Computed values

PBEsol on r2SCAN+rVV10 geometries run on free-standing (100) slab of tetragonal (P42/nmc) Hf0.5Zr0.5O2 with 12 cation layers, Miller indices referred to a 3.6 × 3.6 × 5.2 Å cell, alternating Hf and Zr planes, clean surface (remark: not checked against measurements) finished: energy of the crystal that it was cut from relative to the bulk monoclinic (P21/c) phase = 106.7 meV per cation
transition-state theory on r2SCAN+rVV10 run on OH-terminated amorphous TiO2 (4.1 OH nm⁻²), reaction [C5H5N]H* + Hf(NMe2)4 → [C5H5N]Hf(NMe2)3* + HNMe2 (Hf(NMe2)4 = tetrakis(dimethylamido)hafnium) at a full inhibitor layer of pyridine (bound by pyridine + H* → C5H6N*; 1.4 per nm²), less one molecule per cell,, 10 Pa gas pressure, 1.46 nm² cell (remark: not checked against measurements; a higher saddle may lie on the way; a product has no bond to the surface, and might desorb; from a constrained structure, not a true saddle; one patch of a glass that a learned potential made; with estimated vibrations) finished: log10 of the net rate per site in s⁻¹, ignoring competing reactions (150 °C) = -2.6, log10 of the net rate per site in s⁻¹, ignoring competing reactions (250 °C) = 0.5, log10 of the net rate per site in s⁻¹, ignoring competing reactions (350 °C) = 1.6
RPBE//rev-vdW-DF2 run on adsorbed Cl atom on CoSi(100) with mixed Co–Si termination (remark: the same calculation in rev-vdW-DF2 missed its lab check on binding energies) finished: harmonic free energy of adsorption at 10 Pa (200 °C) = -2.02 eV, harmonic free energy of adsorption at 10 Pa (300 °C) = -1.81 eV, harmonic free energy of adsorption at 10 Pa (400 °C) = -1.61 eV
B2GP-PLYP-D3(BJ)//ωB97X-D3(BJ) run on gaseous NbH3, name: niobium trihydride (remark: not checked against measurements; a structure keeps a stray imaginary mode) finished: vertical ionization energy = 8.30 eV, adiabatic ionization energy = 8.00 eV, vertical electron affinity = 1.14 eV, adiabatic electron affinity = 1.27 eV
r2SCAN with a full core hole run on low-density a-InGaZnO4 model with ρ = 5.24 g·cm⁻³, O atom (neighbours Ga at 1.87 Å (which has 4 O), Zn at 1.89 Å (4 O), In at 2.12 Å (5 O)), quenched structure 1, no defects, broadening of 1 eV, energy axis shifted so the ZnO peak matches experiment (remark: not checked against measurements; a learned potential made the glass) finished: peak cross-section of the O K-edge absorption (1st of 3 peaks) = 0.98 Mb, peak cross-section of the O K-edge absorption (2nd of 3 peaks) = 0.86 Mb, peak cross-section of the O K-edge absorption (3rd of 3 peaks) = 0.40 Mb
optB88-vdW//rev-vdW-DF2 run on Al(CH3)2F adsorbed on the W(110) surface (remark: the same calculation in rev-vdW-DF2 missed its lab check on binding energies; a bond is so stretched that an adsorbate may be little more than its pieces; some starts fell apart, so it may be short-lived) finished: harmonic free energy of adsorption at 10 Pa (200 °C) = -0.36 eV, harmonic free energy of adsorption at 10 Pa (300 °C) = -0.07 eV, harmonic free energy of adsorption at 10 Pa (400 °C) = 0.22 eV
HSE06 hybrid DFT run on interstitial H in amorphous Ga-Zn oxide (Ga:Zn = 1:5), 150-atom sample no. 5, Fermi level at the conduction band minimum, against ½H2 (remark: a learned potential made the glass; not checked against measurements) finished: formation energy at the most stable site (charge +1) = -0.82 eV, formation energy at the most stable site (charge -1, counting only the hydride at -1) = 0.51 eV
ωB97M-V/SMD//B3LYP-D4 run on third transition state in the aqueous cleavage of the Ge-Ge bond of GeHF2-GeH3 (a cluster model of germanium) by F⁻, 3 further explicit waters, etchant at 1 mol/L, associative path; at this point: Ge-Ge breaks finished: Ge-Ge Wiberg bond order (bond to the leaving group) = 0.17, intrinsic atomic orbital charge on the central Ge = 1.55 e, intrinsic atomic orbital charge on the leaving Ge = -0.37 e
r2SCAN + spin-orbit coupling + Boltzmann transport with a constant mean free path run on ZrBe2 in P6/mmm, r2SCAN structure (remark: the same calculation in r2SCAN missed its lab check; the lattice has imaginary phonons at 295 K in one or more functionals) finished: ordinary weak-field Hall coefficient at 295 K (negative if electron-like) (field along a) = 0.487 ×10⁻¹⁰ m³/C, ordinary weak-field Hall coefficient at 295 K (negative if electron-like) (field along c) = 3.36 ×10⁻¹⁰ m³/C, ordinary weak-field Hall coefficient at 295 K (negative if electron-like) (averaged over directions) = 1.44 ×10⁻¹⁰ m³/C
ωB97M-V//ωB97X-D3(BJ) run on gas-phase dissociation Ni(OMe)⁺ → Ni⁺ + OCH3 (remark: not checked against measurements; the double hybrid and the other functionals disagree) finished: dissociation energy at 0 K = 2.42 eV
ωB97M-V//ωB97X-D3(BJ) run on the gas-phase ion-pair formation e⁻ + BBrI → BI⁺ + Br⁻ + e⁻ (remark: not checked against measurements) finished: thermochemical threshold energy at 0 K = 8.86 eV
rev-vdW-DF2 run on 3-layer MoSe2 with AbA BcB AbA stacking, stacking notation starts at the bottom, capitals mark anions (remark: not checked against measurements) finished: valence band maximum relative to the vacuum above = -5.233 eV, conduction band minimum relative to the vacuum above = -4.219 eV
rev-vdW-DF2 run on α-cristobalite SiO2(101) with 4.9 single silanols per nm², ordered monolayer of the silanetriol C8H20O3Si (O-H* + R-Si(OH)3 → O-Si(OH)2R* + H2O, R = octyl), 2.45 molecules per nm², 1 per cell (remark: the silanes aren't cross-linked) finished: number of gauche bonds in the tails = 0 per cell, mean number of bonds to the surface = 1 per molecule, bond length from the molecule's Si to the surface's O = 1.66 Å
ωB97M-V//r2SCAN+rVV10 run on GeH4 adsorbed on fluorinated monoclinic HfO2(-111), with 18.3 F per nm², coverage 0.76 per nm², intact (remark: not checked against measurements; the surface is metastable, as it has a lower form) finished: adsorption energy (negative if bound) = -0.34 eV
LAK ΔSCF on r2SCAN geometries run on amorphous indium gallium zinc oxide with an atomic ratio of In:Ga:Zn = 3:1:2, In atom (with a share of the trapped electrons; neighbours O at 2.10, 2.19, 2.22 and 2.34 Å; nearest metal In at 2.81 Å; 3.29 Å from the defect) at interstitial H (charge -1; as a hydroxyl; nearest metals In at 2.6 Å, In at 2.7 Å, In at 3.0 Å, In at 3.0 Å and In at 3.1 Å) (remark: not checked against measurements; a learned potential made the glass; the structure isn't a minimum in HSE06; it may ionize in a larger cell; metals trap two of the electrons, and in HSE06 such forms are almost never as stable as charge +1; includes a lasting rearrangement of the glass; without the cell's charged background, about 0.2 eV higher per unit of positive charge) finished: core-level In 3d binding-energy shift (relative to its element's mean in the defect-free film) = -0.79 eV
a mean-field microkinetic model on RPBE//rev-vdW-DF2 (worse than guessing on published processes) run on AB-type thermal ALD process (A = Rh(acac)3, B = Si2H6) for RhSi on Si-terminated MnP-type RhSi(011) (lattice constants b < a < c), doses: 10 Pa for 2 s then 100 Pa for 10 s, with 5 s purges, acac: acetylacetonate (remark: this model missed its lab check; growth from the precursor alone may be false; the model has no sink for the precursor's carbon, so any that stays limits growth; no growth of RhSi; that may be false, as this functional puts deposition too far uphill; not yet steady) finished: net Rh growth per cycle (100 °C) = 0.00 atoms/nm², net Si growth per cycle (100 °C) = 0.014 atoms/nm²
r2SCAN+rVV10 run on perovskite SrTiO3 with 5 Ti replaced by Sn in a supercell of 8 formula units, single quasi-random supercell, zero stress (remark: not checked against measurements) finished: energy relative to 0.375 perovskite SrTiO3 + 0.625 perovskite SrSnO3 = 30.5 meV per formula unit
r2SCAN meta-GGA run on trisilicon tetranitride in P6_3/m, no. 176, (10-10) cleavage through a layer of interstitial H, β-Si3N4 prototype, Γ_H = 4.53 nm⁻² or 1 per primitive cell of the fracture plane, cell charge q = 0, fracture through the 1.24 Å interlayer gap, two Si-terminated faces finished: rigid separation energy (at a rigid opening of 2.2 Å) = 5.234 J/m², rigid separation energy (rigidly separated, far apart) = 5.401 J/m²
ωB97X-D3(BJ) run on the transition state of the gas-phase abstraction Ru(cymene)(tmm) + H → Ru(cyclo[C(C(CH3)2)CHCHC(CH3)CHCH])(tmm) + H2, doublet path; cymene: p-cymene, tmm: trimethylenemethane finished: magnitude of the imaginary frequency = 1254 cm-1, total Hirshfeld charge on the first reactant's atoms = 0.03 e, net spin population on the first reactant's atoms = 0.53
HSE06 on r2SCAN geometries run on aluminium nitride in P6_3mc, no. 186, wurtzite, (0001)[2-1-10] shear, all other stress components relaxed (remark: on a coarse k-mesh that may miss the band edges) finished: band gap (at r2SCAN's highest stress) = 4.63 eV
RPBE//rev-vdW-DF2 run on *CH3OH → *CH2OH + *H over Mo(321) (remark: not checked against measurements) finished: reaction energy (each species adsorbed separately) = -0.54 eV
ωB97M-V//r2SCAN+rVV10 run on bare monoclinic ZrO2(-111), etch step *Zr + *OH + HBr(g) → *Zr-Br + H2O(g) (HBr turning OH into H2O; once the site has reacted with 1 HBr), 1.33 nm² cell (remark: not checked against measurements; other bonds change too) finished: reaction energy (from the separated reactants to the separated products, at the best site found) = -0.39 eV
RPBE run on Ru self-diffusion along the Σ7 (21-30)[0001] symmetric tilt grain boundary in hcp Ru (remark: the same calculation in r2SCAN missed its lab check; may depend on the cell's width) finished: migration barrier of the Ru self-interstitial (along [4-510]) = 2.64 eV
HSE06 on r2SCAN+rVV10 geometries run on antipolar Pbca phase of Hf0.5Zr0.5O2 with Cd substituted on 9.38% of the cation sites and 4.69% of the O sites vacant for charge compensation, cell and ions relaxed to zero stress, single Zr15Hf14Cd3O61 SQS cell (remark: not checked against measurements; the polar phase is strongly distorted; a more distorted form of the stress-free polar phase is lower) finished: highest filled level relative to the polar Pca21 phase's (aligned at the anions) = -0.05 eV, lowest empty level relative to the polar Pca21 phase's (aligned at the anions) = -0.18 eV